Calculated properties

| crystal | system | functional | remark | IR intensity per cell from the dynamic dipole normal to the surface [km/mol] |
|---|---|---|---|---|
| Q³ α-cristobalite SiO₂(101) surface (4.9 SiOH nm⁻²) | band of the O-H stretch of hydrogen-bonded OH bonded to Ge (the higher in wavenumber of 2 such; one mode per cell) at the reacting site before the step Ge-O-H* + Hf(NMe2)4 → Ge-O-Hf(NMe2)3* + HNMe2 (earlier: GeCl4 binds at O-H and loses Cl as HCl, then H2O replaces the grafted group's Cl with OH, releasing HCl (three times)), 1.6 nm² supercell | rev-vdW-DF2 | not checked against measurements | 100 |